compound & space group & case & functional & remark & result \\
\hline
Zr$_{2}$HfLi & Pmm2, #25 & uniaxially strained by +0.75% along [001] & DFT (PBEsol) & - & maximum first-shell bond length around lithium 3.232 Å; average Poisson strain -0.243 % \\
ordered PbS$_{0.25}$Se$_{0.375}$Te$_{0.375}$ & Pmm2, #25 & - & DFT (PBE) & doubtful & average electron effective mass 1.00 mₑ \\
PbZrBa$_{2}$O$_{6}$ & P4/mmm, #123 & - & DFT (PBE) & - & average volume per atom 15.7 Å³ per atom \\
AlIn$_{2}$Pd$_{3}$I$_{2}$ & I$\bar{4}$m2, #119 & - & DFT (PBE) & - & mean density of states in a window of roughly ±0.2 eV centred on E$_{F}$ 0.274 states/eV per atom \\
CdI2-type PtSe$_{2}$ & - & - & DFT (LDA) & without LO-TO splitting & maximum zone-center phonon frequency (no LO-TO splitting) 219 cm^-1 \\
Ti$_{2}$CS$_{2}$ & I4/mmm, #139 & under an applied pressure of 6 GPa & DFT (LDA) & - & average volume per atom 14.6 Å³ per atom \\
CuNi & Cmmm, #65 & under an applied pressure of 9 GPa & PET-OMat-S (machine-learned potential) & - & average volume per atom 10.7 Å³ per atom \\
spinel CoFe2O4 & Fd-3m & - & optB88-vdW & - & mean density of states in a window of roughly ±0.4 eV centred on E$_{F}$ 0.941 states/eV per atom; spin polarisation near the Fermi level -15.64 %; largest on-site spin moment 3.337 Bohr magnetons \\
Al$_{2}$LaKGe$_{2}$ & Pmm2, #25 & - & DFT (PBE) & - & mean density of states in a window of roughly ±0.2 eV centred on E$_{F}$ 0.431 states/eV per atom \\
AlPb & R$\bar{3}$m, #166 & - & DFT (PBEsol) & - & average volume per atom 24.5 Å³ per atom \\
ScSbSe2Te & - & sheet & DFT (LDA) & - & theoretical bandgap energy 1.10 eV \\
ordered AlP$_{0.5}$Sb$_{0.5}$ & P$\bar{4}$m2, #115 & - & DFT (LDA) & - & formation energy from the elements -0.35 eV/atom \\
ordered ZnSe$_{0.25}$Te$_{0.75}$ & R3m, #160 & - & TPSS & - & theoretical bandgap energy 0.89 eV \\
TiNaS$_{2}$ & R$\bar{3}$m, #166 & in the NaCrS$_{2}$ lattice & r2SCAN+rVV10 & - & mean density of states in a window of roughly ±0.2 eV centred on E$_{F}$ 0.314 states/eV per atom; average Fermi velocity 2.623 10⁵ m/s; spin polarisation near the Fermi level 72.17 %; largest on-site spin moment 0.838 Bohr magnetons \\
MoTe2 & - & sheet & MS2 & without LO-TO splitting & maximum zone-center phonon frequency (no LO-TO splitting) 300 cm^-1 \\
Cu$_{2}$AgNi & P2, #3 & +4.5% isotropic strain within the (001) plane & DFT (PBEsol) & - & mean density of states in a window of roughly ±0.2 eV centred on E$_{F}$ 0.546 states/eV per atom; ΔE vs. the undeformed cell 39.95 meV/atom; average in-plane stress (σ$_{xx}$ + σ$_{yy}$)/2 (tensile > 0) 10.13 GPa \\